At the ωB97M-V//PBE0-D3(BJ) level, the gas-phase reaction cyclo[CH2CH2CH2CH2CH2] → cyclo[CH2CH2CH2CHCH] + H2 (remark: not checked against measurements) shows a reaction enthalpy at 298 K of 116.0 kJ/mol. According to ωB97M(2)//PBE0-D3(BJ), the gas-phase reaction TiCp2Me2 + NH3 → TiCpMe2(NH2) + CpH (remark: not checked against measurements) has a reaction enthalpy at 298 K of 89.3 kJ/mol. At the ωB97M(2)//PBE0-D3(BJ) level, the gas-phase reaction SnI4 + H2O → SnI3(OH) + HI (remark: not checked against measurements) shows a reaction enthalpy at 298 K of 84.3 kJ/mol. At the ωB97M-V//PBE0-D3(BJ) level, the gas-phase reaction SiH3(vinyl) → SiH2 + C2H4 (remark: not checked against measurements) shows a reaction enthalpy at 298 K of 224.1 kJ/mol, a Gibbs energy of reaction at 298 K and 1 bar of 182 kJ/mol, a Gibbs energy of reaction at 500 K and 1 bar of 154 kJ/mol and a Gibbs energy of reaction at 700 K and 1 bar of 126 kJ/mol. According to optB88-vdW//PBE0-D3(BJ), the gas-phase reaction CH3N(CH3)CHO → CH3N(CH3)CO + H (remark: not checked against measurements) has a reaction enthalpy at 298 K of 384.0 kJ/mol. At the rev-vdW-DF2//PBE0-D3(BJ) level, the gas-phase reaction SiCl3OCH3 → SiCl3OCH2 + H (remark: not checked against measurements) shows a reaction enthalpy at 298 K of 407.2 kJ/mol. At the ωB97M-V//PBE0-D3(BJ) level, the gas-phase reaction WHCl4 → WCl3 + HCl (remark: not checked against measurements) shows a reaction enthalpy at 298 K of 114.7 kJ/mol, a Gibbs energy of reaction at 298 K and 1 bar of 73 kJ/mol, a Gibbs energy of reaction at 500 K and 1 bar of 44 kJ/mol and a Gibbs energy of reaction at 700 K and 1 bar of 16 kJ/mol. At the r²SCAN+rVV10//PBE0-D3(BJ) level, the gas-phase reaction Al(CH3CH(CH2)CH3)2(EtCp) → Al(cyclo[C(CH2)CHCHCHCH])(CH3CH(CH2)CH3)2 + CH3 (remark: not checked against measurements) shows a reaction enthalpy at 298 K of 281.0 kJ/mol. According to ωB97M(2)//PBE0-D3(BJ), the gas-phase reaction SiMe3(NEtMe) → SiHMe3 + MeN=CHMe (remark: not checked against measurements) has a reaction enthalpy at 298 K of 127.6 kJ/mol. At the PBE0-D3(BJ) level, the gas-phase reaction ZnH(OMe) → Zn + MeOH (remark: not checked against measurements) shows a reaction enthalpy at 298 K of 19.0 kJ/mol and a reaction entropy at 298 K and 1 bar of 103 J/(mol K). According to CCSD(T)//PBE0-D3(BJ), the gas-phase reaction Al(C2H5)2(dmap) → Al(CH3NCH2CH(CH3)O)(C2H5)2 + CH3 (dmap: 1-dimethylamino-2-propoxide) (remark: not checked against measurements) has a reaction enthalpy at 298 K of 329.6 kJ/mol. At the PBE0-D3(BJ) level, the gas-phase reaction VOCl3 + HF → VOFCl2 + HCl (remark: not checked against measurements) shows a reaction enthalpy at 298 K of -6.0 kJ/mol and a reaction entropy at 298 K and 1 bar of 11 J/(mol K). According to ωB97M(2)//PBE0-D3(BJ), the gas-phase reaction Mn(MeCp)(CO)3 + HF → MnF(CO)3 + MeCpH (remark: not checked against measurements; far from the other functionals) has a reaction enthalpy at 298 K of 266.5 kJ/mol. According to ωB97M(2)//PBE0-D3(BJ), the gas-phase reaction MgBr2 + H2O → MgBr(OH) + HBr (remark: not checked against measurements) has a reaction enthalpy at 298 K of 83.4 kJ/mol. At the ωB97M(2)//PBE0-D3(BJ) level, the gas-phase reaction Ir(cod)Cp → Ir(cyclo[CH2CH2CHCHCH2CHCHCH])Cp + H (cod: 1,5-cyclooctadiene) (remark: not checked against measurements) shows a reaction enthalpy at 298 K of 385.3 kJ/mol. According to rev-vdW-DF2//PBE0-D3(BJ), the gas-phase reaction Al(CH2CHCH2)I2 → AlI2 + CH2CHCH2 (remark: not checked against measurements) has a reaction enthalpy at 298 K of 234.7 kJ/mol.